* monoclinic Au$_4$Ag$_4$SeS$_3$ [Cm, monoclinic]: PBEsol (remark: doubtful: the cell and its end members may not have kept one structure) mixing enthalpy with respect to P21/m AgAuS and P21/m AgAuSe 3.487 meV atom⁻¹